{"formula": "Ir(CH2CHCH2)3(ads) → Ir(CH2CHCH2)2(ads) + CH2CHCH2(ads) on O-covered Ir(111), initial O coverage 7.4 atoms nm⁻²", "case": "A = 1.61 nm²", "xc": "harmonic transition-state theory on RPBE//rev-vdW-DF2", "remark": "any barrier to entering the layer is left out; may be too fast, as any rise to the separated fragments isn't counted", "log10 of the unblocked reaction probability per gas-surface encounter at 300 °C (no blocking by the layer)": -14.0}
{"formula": "dried non-crystalline SiO2 with strained, surface-exposed Si and an areal density of 1.4 free OH per nm²", "case": "band of the antisymmetric Si-C stretch of CH3 bonded to Si (mixed with the rock of CH3 bonded to Si; 2 modes per cell) at the reacting site after the step O-H* + SiMe3(NMe2) → O-SiMe3* + HNMe2, simulation cell of 1.5 nm²", "xc": "rev-vdW-DF2", "remark": "one small patch, and a learned potential made the glass; the product may have lower forms", "⟨d⟩ of the stretching bonds [Å]": 1.870}
{"formula": "ZnInGaO4", "sg": "R3m", "case": "As interstitial (As_i), ordered structure, charge state +3, phonon-carrier scattering neglected, defect concentration 1×10²⁰ cm⁻³, directionally averaged", "xc": "PBEsol (partly with r²SCAN force constants) + T-matrix and Boltzmann transport", "remark": "the same calculation in r2SCAN missed its lab check on dopants that give free carriers; the defect's scattering is probably a little low; the real, disordered material conducts heat much less well; probably a little high, from the phonon mesh; rough, as an atom is too loosely held to be harmonic", "relative reduction in κph (300 K) [%]": 47, "1/κ_defective − 1/κ_pristine at 300 K [m K/kW]": 39}
{"formula": "CH3CHCH2 adsorbed on Sc/Si-terminated ScSi(010) (axes c < a < b)", "xc": "detailed balance with unit sticking on rev-vdW-DF2", "remark": "this method missed its lab check on binding energies", "desorption rate constant at 200 °C, log10(k/s⁻¹)": 8.6, "desorption rate constant at 300 °C, log10(k/s⁻¹)": 10.0, "desorption rate constant at 400 °C, log10(k/s⁻¹)": 11.1}
{"formula": "MgO", "case": "complex of a F substitutional on O and a F substitutional on O (F_O–F_O), charge +1, spin 1/2, about D2h symmetry, nucleus: Mg with 4 O at 2.02 to 2.09 Å, with the most spin, mean of 2 alike", "xc": "DFT-HSE06", "remark": "this charge is never the stable one; the isotropic part lacks core polarization", "magnesium-25 hyperfine interaction along the principal axis of weakest coupling [MHz]": -75.4, "²⁵Mg HFC principal component Aii (middle in magnitude) [MHz]": -75.5, "²⁵Mg principal hyperfine coupling constant of largest magnitude [MHz]": -82.2}
{"formula": "aqueous conversion of [InBr2(H2O)4]⁺ (octahedral, singlet) to [InBr2(H2O)5]⁺ (pentagonal bipyramidal, singlet)", "case": "balanced with H2O(l)", "xc": "LC-ωPBE-D3(BJ)/SMD//B3LYP-D4 with no outer waters", "remark": "not checked against measurements", "Gibbs energy change under standard-state conditions at 25 °C [kJ/mol]": 30.8}
{"formula": "Ni(ads) on NiSi2(111) (Si termination, CH3 precoverage 5.2 nm⁻²)", "case": "A = 1.15 nm²", "xc": "r²SCAN+rVV10//rev-vdW-DF2", "remark": "the same calculation in rev-vdW-DF2 missed its lab check on clean surfaces", "formation energy relative to Ni(s) [eV]": -0.48, "ΔΔE_ads vs. clean surface (positive = weaker binding) [eV]": -0.20}
{"formula": "amorphous In-Ga-Zn oxide (In:Ga:Zn = 5:1:6)", "case": "O atom (bonded to 2 In and 2 Zn; 2.35 Å from the defect) at interstitial H (charge +1; as a hydroxyl; nearest metals In at 2.5 Å, In at 2.6 Å, In at 2.7 Å, Ga at 2.7 Å and Zn at 3.0 Å)", "xc": "DFT-r2SCAN", "remark": "such values missed their lab check; a learned potential made the glass", "¹⁷O NMR quadrupolar coupling parameter C_Q [MHz]": 3.31, "asymmetry parameter of the nuclear quadrupole interaction": 0.85}
{"formula": "LaF3(0001) surface", "case": "ligand transfer F* + SiCl3(CH3) → Cl* + SiFCl2(CH3), which hands Cl to a top La atom (originally bonded to 9 F), cell area 1.33 nm²", "xc": "transition-state theory on rev-vdW-DF2//r²SCAN+rVV10", "remark": "r2SCAN+rVV10 missed its lab check on barriers; other bonds change too; this method's largest rise lies between other states", "log10 of the rate constant (s⁻¹) from the adsorbed state at 150 °C": 10.5, "log10 of the rate constant (s⁻¹) from the adsorbed state at 250 °C": 10.9, "log10 of the rate constant (s⁻¹) from the adsorbed state at 350 °C": 11.2}
{"formula": "the gas-phase dissociative ionization e⁻ + NbCl5(NMe3) → NbCl5 + NMe3⁺ + 2 e⁻", "xc": "B2GP-PLYP-D3(BJ)//ωB97X-D3(BJ)", "remark": "not checked against measurements", "0 K thermochemical threshold energy [eV]": 8.77}
{"formula": "zinc-blende GaAs", "sg": "F-43m", "case": "interstitial Cl, charge +1", "xc": "DFT-r2SCAN", "remark": "rough, as an atom is too loosely held to be harmonic", "on-site IFC of Cl (softest axis) [eV/Å²]": 0.8, "middle eigenvalue of the on-site force-constant matrix of Cl [eV/Å²]": 5.5, "Cl self-force constant along the stiffest principal axis [eV/Å²]": 17.7}
{"formula": "zinc-blende GaSb", "sg": "F-43m", "case": "W on Ga's site, charge +1, 2 unpaired electrons, no free-carrier scattering, 1e20 defects/cm³", "xc": "r²SCAN + T-matrix and Boltzmann transport", "remark": "this method missed its lab check on dopants that give free carriers; the defect's scattering is probably a little low; leaves out scattering by the defect's spin or reorientation", "average defect scattering rate of 0.5 THz phonons from the force-constant difference alone [ns⁻¹]": 0.068, "average defect scattering rate of 1 THz phonons from the force-constant difference alone [ns⁻¹]": 1.7, "average defect scattering rate of 1.5 THz phonons from the force-constant difference alone [ns⁻¹]": 19, "average defect scattering rate of 2 THz phonons from the force-constant difference alone [ns⁻¹]": 27, "average defect scattering rate of 3 THz phonons from the force-constant difference alone [ns⁻¹]": 3.7}
{"formula": "Ge_Ga point defect close to the interface of amorphous Al2O3 on amorphous InGa3Zn2O8", "case": "interface 1, depth 0.6 Å into a-InGa3Zn2O8, 4 oxygen neighbors", "xc": "TASK", "remark": "one site in one model; shallow levels aren't counted", "stable charge q between the valence and conduction band edges of a-InGa3Zn2O8 [e]": 1}
{"formula": "amorphous ternary oxide containing gallium and zinc in a mole ratio of 1 to 5", "case": "Zn atom (bonded to 4 O; 3.00 Å from the defect) at an O vacancy (charge +2; the missing O was bonded to 4 Zn; nearest metals Zn at 2.1 Å, Zn at 2.4 Å, Zn at 2.6 Å, Zn at 3.0 Å and Ga at 3.2 Å)", "xc": "DFT-r2SCAN", "remark": "such values missed their lab check; a learned potential made the glass; includes a lasting rearrangement of the glass; the sign means little, as η is near 1", "⁶⁷Zn quadrupole coupling C_Q (eQV_zz/h) [MHz]": 23.5, "asymmetry parameter of the nuclear quadrupole interaction": 0.99}
{"formula": "amorphous multicomponent oxide with In, Ga and Zn cations in a mole ratio of 4:1:1", "case": "O atom (bonded to 4 In; 3.76 Å from the defect) at an O vacancy (charge 0; the missing O was bonded to 3 In; nearest metals In at 1.7 Å, In at 2.1 Å, In at 2.5 Å, In at 3.1 Å and In at 3.1 Å)", "xc": "HSE06 on r²SCAN geometries", "remark": "such values missed their lab check; a learned potential made the glass; it may ionize in a larger cell", "¹⁷O NMR quadrupolar coupling parameter C_Q [MHz]": -2.83}
{"formula": "Ru2Al3", "sg": "I4/mmm", "case": "Ir diffusion by exchange with a vacancy, on the Ru sublattice, in a pair with one Ru vacancy", "xc": "DFT-r2SCAN", "remark": "not checked against measurements", "solute–vacancy binding energy (positive = attractive) [eV]": 0.08}
{"formula": "TaB2", "sg": "P6/mmm", "case": "Au migration by the vacancy mechanism, on Ta's site, paired with a vacancy of Ta", "xc": "DFT-r2SCAN", "remark": "not checked against measurements; the ideal crystal is unstable in this method", "solute–vacancy binding energy (positive = attractive) [eV]": 1.18}
{"formula": "wurtzite BeO", "sg": "P63mc", "case": "B on Be's site, charge -1, Cs symmetry, atom: the defect's B, with 3 O and 2 Be as neighbours", "xc": "DFT-r2SCAN", "ωE (stiffest axis, all other atoms clamped) [1/cm]": 886, "middle principal Einstein frequency of the atom with the rest of the lattice held fixed [1/cm]": 781, "lowest principal Einstein frequency of the atom with the rest of the lattice held fixed [1/cm]": 729}
{"formula": "the aqueous oxidation of the Si-Si bond of SiHF2-SiH3 (a cluster model of silicon) by ClO⁻", "case": "3 further explicit waters, etchant at 1 mol/L, an alternative to the lowest path found, multistep oxidation", "xc": "r²SCAN-D4/SMD//B3LYP-D4", "remark": "this method missed its lab check; rough, as a constrained structure stands in for a saddle; only the oxidant's O transfer was searched, and its Cl transfer may be much faster", "effective activation Gibbs energy at 25 °C (maximum rise above the lowest preceding minimum, reactants included) [kJ/mol]": 48.0}
{"formula": "bare amorphous HfO2 plus 2.5 HCl/nm²", "case": "recoil ejection of Hf from the surface, kick along the outward normal to the Hf atom, which has 5 Hf-O and 2 Hf-Cl bonds to the surface and lies 1.56 Å below the highest atom, 1.19 nm² cell at 0 K, one trajectory after a recoil of 19.06 eV, the departing fragment being the kicked atoms with any ligands that hung on them, less any that have broken away", "xc": "r²SCAN molecular dynamics", "remark": "may be off, as the trajectory didn't conserve energy well; a learned potential made the glass", "E_kin,n of the outgoing fragment at 11.8 fs [eV]": 17.38, "E_kin,n of the outgoing fragment at 23.8 fs [eV]": 14.55, "E_kin,n of the outgoing fragment at 37.3 fs [eV]": 11.64, "E_kin,n of the outgoing fragment at 52.3 fs [eV]": 8.47, "E_kin,n of the outgoing fragment at 70.3 fs [eV]": 5.15, "E_kin,n of the outgoing fragment at 95.8 fs [eV]": 2.60}
{"formula": "amorphous ternary oxide containing indium and zinc in a mole ratio of 1 to 1", "case": "In atom (bonded to 4 O; to 5 O without the defect; 1.94 Å from the defect) at an O vacancy (charge +2; the missing O was bonded to 1 In and 3 Zn; nearest metals In at 1.9 Å, Zn at 2.2 Å, Zn at 2.6 Å, Zn at 3.0 Å and Zn at 3.3 Å)", "xc": "HSE06 on r²SCAN geometries", "remark": "such values missed their lab check, which had only other elements; a learned potential made the glass; includes a lasting rearrangement of the glass", "nuclear quadrupole interaction constant C_Q(¹¹⁵In) [MHz]": 356}
{"formula": "Cu3Sn", "sg": "Pmmn", "case": "(011) face, D0a structure, axes b < c < a, 16.0 Å slab, relaxed in the 1×1 cell, cut between atomic planes 0.61 Å apart, with Cu outermost on both sides, for the outermost Cu atom", "xc": "DFT-r2SCAN", "atomic displacement along the outward surface normal from the bulk-truncated position [Å]": -0.30, "in-plane displacement from the bulk position [Å]": 0.09, "Bader charge [e]": -0.08, "minimum Cu-Cu distance [Å]": 2.437}
{"formula": "amorphous multicomponent oxide with In, Ga and Zn cations in a mole ratio of 2:1:2", "case": "Ga atom (bonded to 4 O; 3.25 Å from the defect) at an O vacancy (charge +2; the missing O was bonded to 1 In, 1 Ga and 1 Zn; nearest metals Ga at 1.9 Å, Zn at 2.0 Å, In at 2.6 Å, Ga at 3.3 Å and Ga at 3.3 Å)", "xc": "HSE06 on r²SCAN geometries", "remark": "such values missed their lab check; a learned potential made the glass; includes a lasting rearrangement of the glass", "gallium-71 quadrupolar coupling C_Q [MHz]": 17.8}
{"formula": "Ru(0001) fully covered with fcc-site H", "case": "Si atom (bonded to H and 2 Cl, and to 3 Ru of the surface) of intact adsorbed SiCl2, θ = 0.99 nm⁻²", "xc": "r²SCAN+rVV10", "remark": "a bond of the surface opens", "Si–H bond length [Å]": 1.69, "Si–Cl bond length [Å]": 2.07, "shortest Si–Ru_surf bond distance [Å]": 2.32, "longest Si–Ru(surf) bond length [Å]": 2.97, "height along the surface normal, measured from the adsorbate-free slab's topmost heavy atom [Å]": 2.1}